Simulation summary

Crystal; System; Theory; Remark; Shortest distance from the molecule's Zn to the surface's O [Å]; Height of the precursor's Zn above the undisturbed layer's top heavy atom [Å]; Net Bader charge of the adsorbed molecule [e]
amorphous HfO2 with 6.7 OH per nm²; "diethylzinc adsorbed on a full inhibitor layer of butanethiol (bound by BuSH + OH* → C4H9S* + H2O; 3.3 per nm²), less one molecule per cell,, 1.19 nm² cell"; r²SCAN+rVV10; one patch of a glass that a learned potential made; 2.32; 0.0; -0.02